Calculated properties

[r2SCAN meta-GGA] (101)-oriented Y12Fe2Ru3Pb surface (Immm, No. 71): surface energy = 1.07 J m⁻²
[r2SCAN meta-GGA] (001)-oriented NbWB2 surface (I41md, No. 109): surface energy = 3.01 J m⁻²
[r2SCAN meta-GGA] PbGeO4 (P2/c), (11-1) surface: surface energy = 1.00 J m⁻²
[r2SCAN meta-GGA] (001)-oriented Cu3Sn surface (Cmcm, No. 63): surface energy = 1.01 J m⁻²
[r2SCAN meta-GGA] (111)-oriented antifluorite dirhodium phosphide surface: surface energy = 1.72 J m⁻²
[r2SCAN meta-GGA] (101)-oriented IrGe surface (Pnma, No. 62): surface energy = 1.76 J m⁻²
[r2SCAN meta-GGA] (211)-oriented dicobalt boride surface (I4/mcm, No. 140): surface energy = 2.61 J m⁻²
[r2SCAN+rVV10] (230)-oriented Li2HgSnTe4 surface (Pmn21, No. 31): surface energy = 0.28 J m⁻²
[r2SCAN meta-GGA] (101)-oriented KLiLa5MoTc4O18 surface (Pc, No. 7): surface energy = 1.27 J m⁻²
[r2SCAN meta-GGA] (101)-oriented Mn4Al3Si5 surface (P4mm, No. 99): surface energy = 1.55 J m⁻²
[r2SCAN meta-GGA] (001)-oriented strontium hydride iodide surface (P4/nmm, No. 129): surface energy = 0.04 J m⁻²
[r2SCAN meta-GGA] (11-20)-oriented rhombohedral perovskite cesium triiodogermanate surface (remark: may be polar): surface energy = 0.36 J m⁻²
[r2SCAN meta-GGA] (10-11)-oriented BaLaNbVO6 surface (R-3, No. 148) (remark: perhaps lowered by a distortion): surface energy = 1.24 J m⁻²
[r2SCAN meta-GGA] (11-21)-oriented Mn3Al surface (P63/mmc, No. 194): surface energy = 1.83 J m⁻²
[r2SCAN+rVV10] (116)-oriented chalcopyrite ZnGeSb2 surface (I-42d, No. 122): surface energy = 0.70 J m⁻²
[r2SCAN meta-GGA] Co2MnO5(OH) (Pmn21), (001) surface: surface energy = 1.19 J m⁻²